Computed values

tetragonal Ni2Si2Zr (space group I4/mmm) | GGA-PBEsol | theoretical density: 6.56 g/cm^3 | energy above the convex hull of competing phases: -25 meV per atom | total DOS at the Fermi energy: 0.54 per eV per atom
monoclinic Ga2InTe3 (space group C2/m) | vdW-DF3-opt2 | theoretical density: 5.51 g/cm^3 | energy above the convex hull of competing phases: 18 meV per atom
monoclinic Ir3Zn8 (space group C2/m) | r²SCAN | theoretical density: 12.19 g/cm^3 | energy above the convex hull of competing phases: 50 meV per atom | cohesive energy (E_coh): 3.23 eV atom⁻¹ | total DOS at the Fermi energy: 0.24 per eV per atom
rhombohedral O6SbSc3 (space group R-3) | r²SCAN | theoretical density: 4.54 g/cm^3 | energy above the convex hull of competing phases: 227 meV per atom | cohesive energy (E_coh): 6.18 eV atom⁻¹
orthorhombic AsInSe3 (space group Cmc21) | r2SCAN+rVV10 | theoretical density: 5.72 g/cm^3 | energy above the convex hull of competing phases: 4 meV per atom | cohesive energy (E_coh): 3.15 eV atom⁻¹
orthorhombic CaO6SrTi2 (space group Cmcm) | r²SCAN | theoretical density: 4.59 g/cm^3 | energy above the convex hull of competing phases: 15 meV per atom | cohesive energy (E_coh): 6.46 eV atom⁻¹
rhombohedral NiSn15Te16 (space group R3m) | r2SCAN+rVV10 | theoretical density: 6.46 g/cm^3 | energy above the convex hull of competing phases: 39 meV per atom | cohesive energy (E_coh): 3.27 eV atom⁻¹ | total DOS at the Fermi energy: 0.07 per eV per atom
tetragonal MnTa4W (space group P4/mmm) | r²SCAN | theoretical density: 16.27 g/cm^3 | energy above the convex hull of competing phases: 29 meV per atom | cohesive energy (E_coh): 7.23 eV atom⁻¹ | total DOS at the Fermi energy: 0.66 per eV per atom
triclinic O16PbZr7 (space group P1) | r²SCAN | theoretical density: 6.58 g/cm^3 | energy above the convex hull of competing phases: 29 meV per atom | cohesive energy (E_coh): 7.04 eV atom⁻¹
orthorhombic Rb2Sb4Zn5 (space group Cmcm) | r²SCAN | theoretical density: 5.56 g/cm^3 | energy above the convex hull of competing phases: -1 meV per atom | cohesive energy (E_coh): 2.04 eV atom⁻¹
olivine-type GeLiO4Sc | r2SCAN+rVV10 | theoretical density: 3.99 g/cm^3 | energy above the convex hull of competing phases: 22 meV per atom | cohesive energy (E_coh): 5.76 eV atom⁻¹
orthorhombic Mg2N3V (space group Cmc21) | r²SCAN | theoretical density: 3.27 g/cm^3 | cohesive energy (E_coh): 4.90 eV atom⁻¹
rhombohedral Bi2S2Se (space group R-3m) | r2SCAN+D4 | theoretical density: 6.80 g/cm^3 | energy above the convex hull of competing phases: 42 meV per atom
tetragonal Ga2SiTe (space group P-4m2) | r²SCAN | theoretical density: 4.76 g/cm^3 | cohesive energy (E_coh): 3.34 eV atom⁻¹
hexagonal Cu3Th (space group P63/mmc) | r²SCAN | theoretical density: 9.83 g/cm^3 | energy above the convex hull of competing phases: 78 meV per atom | cohesive energy (E_coh): 4.49 eV atom⁻¹ | total DOS at the Fermi energy: 0.48 per eV per atom
Mg2Ga2Se3S2 (space group P-3m1) | r²SCAN | theoretical density: 4.01 g/cm^3 | energy above the convex hull of competing phases: 5 meV per atom | cohesive energy (E_coh): 3.64 eV atom⁻¹